DFT results

r2SCAN meta-GGA run on amorphous InGaZnO4, O atom (bonded to 1 In, 2 Ga and 1 Zn; 3.01 Å from the defect) at an O vacancy holding two H (charge 0; as two H on metals; the missing O was bonded to 1 In and 2 Ga; nearest metals Ga at 2.0 Å, Ga at 2.0 Å, In at 2.4 Å, Zn at 2.9 Å and Zn at 3.0 Å) (remark: such values missed their lab check; a learned potential made the glass) finished: ¹⁷O quadrupole coupling constant (C_Q) = 3.79 MHz, electric-field-gradient (EFG) asymmetry η = 0.77